First-principles data

C5PbSi4 (I-4m2) / DFT (PBEsol) / incompressibility: 193 GPa
spinel-type Al2HgSe4 / r2SCAN meta-GGA / incompressibility: 71 GPa; vs experiment: Al2HgSe4 (defect chalcopyrite, I-4): bulk modulus 66 GPa (second-order Birch-Murnaghan fit, high-pressure X-ray diffraction)
AlAsBSb (Pmm2) / PET-MAD-S 1.6 (machine-learned potential) / incompressibility: 76 GPa
B1 CHf / MACE-MPA-0 (machine-learned potential) / incompressibility: 288 GPa; vs experiment: bulk modulus 241 GPa (298 K)
LaSb2Y (P4/mmm) / DFT-LDA / incompressibility: 65 GPa
B4Li8MgO12Sr (P2/m) / MACE-MPA-0 (machine-learned potential) / incompressibility: 76 GPa
CsI2Tl (P-3m1) / DFT (PBE) / incompressibility: 11 GPa
PtPdMg2 (C2/m) / PET-OMAD-S (machine-learned potential) / incompressibility: 114 GPa